| formula | case | theory | remark | maximum oxygen offset with respect to its site in the ideal structure [Å] |
|---|---|---|---|---|
| perovskite SrHfO₃ with 4 Hf replaced by Sn in a supercell of 8 formula units | single quasirandom supercell with P1̄ symmetry at zero stress | r²SCAN+rVV10 | not checked against measurements | 0.41 |
| perovskite SrTiO₃ with 4 Sr replaced by Ca in a supercell of 8 formula units | single SQS, (111) film under +2% biaxial strain, space group P1 | r²SCAN+rVV10 | not checked against measurements | 0.41 |
| perovskite KTaO₃ with 2 K replaced by Na in a supercell of 8 formula units | single quasirandom supercell with P4/mmm symmetry at zero stress | r²SCAN+rVV10 | not checked against measurements; its symmetry isn't settled | 0.03 |